With PET-MAD, on structures that it relaxed and DFT didn't, we obtain for a Zn2Zr4N(111) slab (Fd-3m) (remark: on the Zr side of (111), next to Zr) a H2 dissociation barrier from the adsorbed state, with energies and relaxed structures from a machine-learned interatomic potential of 0.08 eV, a transition-state energy for H2 dissociation (MLIP energies and geometries) of -0.36 eV and a dissociative adsorption energy of H2 with fragments on neighboring sites, relaxed and evaluated with a machine-learned potential of -2.54 eV.
With PET-MAD, on structures that it relaxed and DFT didn't, we obtain for the (131) surface of MnCoB3 (Cmcm) (remark: on (131), next to Co) a H2 dissociation barrier from the adsorbed state, with energies and relaxed structures from a machine-learned interatomic potential of 0.16 eV and a transition-state energy for H2 dissociation (MLIP energies and geometries) of -0.12 eV.